{"formula": "Sc7Cu2Te2", "sg": "Imm2", "xc": "r²SCAN+rVV10", "formation energy E_f of the most favorable swap defect between two different elements [eV]": 1.28}
{"formula": "Y11TcF36", "sg": "P1", "xc": "DFT (r2SCAN)", "cell volume per atom [Å^3/atom]": 11.5}
{"formula": "Ga2S3", "sg": "R-3m", "experiment": "Ga2S3 (Cc): cohesive energy 3.92 eV per atom (heats of formation); Ga2S3 (β): density 3.63 g/cm³ (300 K)", "xc": "r²SCAN+rVV10", "density ρ [g/cm^3]": 4.15, "energy above the convex hull of competing phases [meV per atom]": 144, "cohesive energy Ec [eV atom⁻¹]": 3.73}
{"formula": "Tm2AgIn", "sg": "P4/mmm", "xc": "DFT (r2SCAN)", "density ρ [g/cm^3]": 9.73, "energy above the convex hull of competing phases [meV per atom]": -5, "DOS at the Fermi level [per eV per atom]": 0.52}